First-principles data

The initial uptake of bis(cyclopentadienyl)cobalt with no inhibitor on TiN(111) with a full O layer on the sites of the next N layer and one third of the O terminated by H, versus amorphous SiO2 (4.1 OH/nm²) (p_precursor = 10 Pa) was studied in transition-state theory on optB88-vdW//r2SCAN+rVV10 (no better than guessing on published processes) (remark: r2SCAN+rVV10 missed its lab check on sticking probabilities; first steps on ideal surfaces, not a film's selectivity; one patch of a glass that a learned potential made; the slab has a lower form; this approach missed its lab check on selectivity; uptake on oxidised TiN is rough), where its log₁₀(r(oxidised TiN)/r(SiO2)), T = 150 °C equals 2.3, its log₁₀(r(oxidised TiN)/r(SiO2)), T = 250 °C equals 0.9 and its log₁₀(r(oxidised TiN)/r(SiO2)), T = 350 °C equals 0.0.